DFT results

With LDA, we obtain for cubic RhCu2 (No. 227) (remark: doubtful: it includes the strain energy of another functional's geometry) an energy of formation of 0.17 eV/atom.

Calculations on hexagonal ZrPtNiGa (No. 187) with HSE yield a calculated band gap of 0.00 eV.

Calculations on hexagonal MoTaSe4 (No. 187) with rVV10 yield an energy of formation of -0.65 eV/atom.

Calculations on HfSe3 (P21/m) (-1.5% biaxial strain in the (001) plane) with r2SCAN+D3(BJ) yield a longest distance from Hf to its first shell of neighbours of 2.840 Å and a strain normal to the (001) plane of 0.739 %.

Calculations on tetragonal B2AsP (No. 115) with GGA-PBEsol yield an elastic Debye temperature of 821.1 K.

With r2SCAN50, we obtain for orthorhombic Cs2CdS2 (No. 72) ((010) biaxial strain, ε = +0.8%) a calculated band gap of 5.66 eV.

Calculations on orthorhombic Ca3SiF2 (No. 63) with HSE yield a calculated band gap of 1.58 eV.

Calculations on BaAg2HfSe3S (P1) with HSE (remark: doubtful: it includes the strain energy of another functional's geometry) yield an energy of mixing from BaAg2HfSe4 and BaAg2HfS4 in the I222 structure of 0.113 meV/atom.

Calculations on In3Ga2As4Sb (R3m) (+2% biaxial strain in the (0001) plane, other dimensions held) with GGA-PBEsol yield a lowest optical phonon at the zone centre (negative if imaginary) of 29.13 cm⁻¹.

Calculations on tetragonal MgBeGe2P4 (No. 82) (-3.6% biaxial (001) strain at constant perpendicular cell length) with GGA-PBEsol (remark: doubtful) yield a static permittivity of 12.3.

With SCAN, we obtain for cubic Lu3GaN (No. 221) a density of states within about 0.2 eV of the Fermi level of 0.343 states/eV per atom.

With HSE, we obtain for trigonal Cd2Pb2SSe3 (No. 156) a density of 5.781 g/cm³, a mean distance to the nearest neighbour of 2.725 Å, a lattice constant a of 4.322 Å, a lattice constant c of 16.13 Å and a mean distance from the Pb site to its 4 nearest neighbours of 2.945 Å.

Calculations on tetragonal Ga4SbAsBi2 (No. 82) with PET-OMat-S (machine-learned potential) yield a shear modulus (Hill average) of 24.82 GPa, a Young's modulus (Hill average) of 61.73 GPa, a highest zone-centre vibration of the computed cell of 218.9 cm⁻¹, an energy of mixing from Ga2SbBi and Ga2AsBi in the I-42d structure of 2.466 meV/atom, a Poisson's ratio (Hill average) of 0.243 and a longitudinal speed of sound in a polycrystal of 3.442 km/s.

Calculations on Pb6S3Se2Te (P3m1) with HSE yield a volume of 36.1 Å³/atom.

Calculations on rhombohedral CaIn2TiO6 (No. 146) (9 GPa) with r²SCAN yield a change in volume of -4.907 %.

Calculations on InAlP2 (P3m1) (+1.5% biaxial strain in the (0001) plane) with GGA-PBEsol yield a volume of 23.3 Å³/atom.

Calculations on triclinic MgZn4Te3Se2 (No. 1) with HSE (remark: doubtful: it includes the strain energy of another functional's geometry) yield an energy of mixing from MgZn4Se5 and MgZn4Te5 in the I-4 structure of 20.20 meV/atom.

With r²SCAN, we obtain for tetragonal WMoRu (No. 129) a calculated band gap of 0.00 eV.

Calculations on orthorhombic Ca2AgMg (No. 38) with r²SCAN yield an energy of formation of -0.14 eV/atom.

Calculations on trigonal Mg8SeTe7 (No. 156) with r²SCAN yield a density of 3.690 g/cm³, a mean distance to the nearest neighbour of 2.752 Å, a lattice constant a of 4.533 Å, a lattice constant c of 29.51 Å and a mean distance from the Mg site to its 4 nearest neighbours of 2.774 Å.

With r²SCAN, we obtain for KHS (I4mm) a volume of 25.2 Å³/atom.

With r²SCAN, we obtain for monoclinic BaCuSi2P3 (No. 11) a static permittivity of 15.4.

Calculations on orthorhombic TiMo2Sn (No. 40) with HSE yield a calculated band gap of 0.00 eV.

Calculations on tetragonal Li4OI2 (No. 139) with DD-r2SCANH yield a calculated band gap of 6.73 eV.

Calculations on Sc2Se3 (P21/m) with HSE yield a calculated band gap of 1.84 eV. As measured, Sc2Se3 (Fddd) has a band gap of 2.13 eV.

With HSE, we obtain for trigonal PbGe (No. 156) a density of states within about 0.2 eV of the Fermi level of 0.334 states/eV per atom.

Calculations on cubic Fe2Co (No. 227) with GGA-PBEsol yield an energy of formation of 0.22 eV/atom.

With PET-MAD-S 1.6 (machine-learned potential), we obtain for hexagonal LiCdAs (No. 186) a lowest optical phonon at the zone centre (negative if imaginary) of 55.63 cm⁻¹.

Calculations on RuPt (P4/nmm) with MS-PBEl yield a calculated band gap of 0.00 eV.

Calculations on cubic Hf3Sn (No. 223) with rev-vdW-DF2 yield a calculated band gap of 0.00 eV.

With r2SCAN+D3(BJ), we obtain for GeSi5C6 (P-4m2) a volume of 10.5 Å³/atom.

Calculations on tetragonal TiAlC2 (No. 123) with GGA-PBEsol (remark: without LO-TO splitting) yield a top optical phonon of 600 cm-1.